Computed values

| Crystal | Case | Method | Remark | Result |
|---|---|---|---|---|
| oxygen vacancy near the Al₂SiO₅/GaN(0001) interface | 4.8 Å into the amorphous Al2SiO5 from interface 2, the N face, (000-1), of GaN against Al2SiO5, at a site bonded to 3 Al | HSE06 | one site in one model; includes a wider rearrangement of the stack; not converged with the cell's size; a lower structure may be missing; this method missed its lab check | effective correlation energy U (charge +1) -2.15 eV |
| interstitial In near the a-HfO₂/a-In₃GaZn₂O₈ interface | 1.0 Å into the amorphous HfO2 from interface 1, bonded to 4 O at charge +3, bonded to 1 In + 3 O at charge +1 | TASK | one site in one model; includes a wider rearrangement of the stack; not converged with the cell's size; the same calculation in HSE06 missed its lab check | effective correlation energy U (charge +2) -0.50 eV |
| Ga on As's site near the interface of Al2O3 on As-terminated GaAs(001) | 1.5 Å into the GaAs from interface 2, the lower As-terminated (001) face of GaAs against Al2O3, at a site bonded to 1 Al + 1 As + 2 Ga | r2SCAN | one site in one model; includes a wider rearrangement of the stack; the same calculation in HSE06 missed its lab check | effective correlation energy U (charge -1) 0.29 eV |
| V_Ga near the interface of SiO₂ on the polar faces of GaN | 3.3 Å into the GaN from interface 1, the Ga face, (0001), of GaN against SiO2, at a site bonded to 4 N | HSE06 | one site in one model; the defect moves or rebonds away from this site; not converged with the cell's size; this method missed its lab check | effective correlation energy U (charge +3) 0.99 eV |
| interstitial O in amorphous InGaZnO4 | at a site where it rests at charge 0 as a peroxide ion, with O bonded to Ga at 2.04 Å, Zn at 2.16 Å, In at 2.27 Å, and O bonded to Ga at 2.06 Å, Ga at 2.15 Å, In at 2.42 Å | HISS | a learned potential made the glass; not checked against measurements, and a related check on crystals missed; a single hole may be bound too weakly; one site in one model; includes a lasting rearrangement of the glass; a lower form of another sort isn't counted | effective correlation energy U -1.10 eV |
| interstitial H near the amorphous SiO₂/β-Ga₂O₃(2̄01) interface | 5.2 Å into the β-Ga2O3 from interface 1, bonded to 1 O at charge +1, bonded to 1 Ga at charge -1 | HSE06 | one site in one model; the H stays a proton, with its electrons on the stack's own atoms; its depth differs with its charge; this method missed its lab check | effective correlation energy U (charge 0) -1.82 eV |
| interstitial O near the a-HfO₂/a-InGaZnO₄ interface | 0.7 Å into the amorphous InGaZnO4 from interface 2, bonded to 1 Hf + 1 In + 1 O at charge +1, bonded to 2 Hf + 1 In at charge -2 | TASK | one site in one model; the same calculation in HSE06 missed its lab check | effective correlation energy U (charge 0) 1.09 eV |
| near-interfacial nitrogen vacancy in the Si₃N₄/Si(111) system | 5.4 Å into the amorphous Si3N4 from interface 1, at a site bonded to 3 Si | r2SCAN | one site in one model; the defect moves or rebonds away from this site; the same calculation in HSE06 missed its lab check | effective correlation energy U (charge 0) -1.42 eV |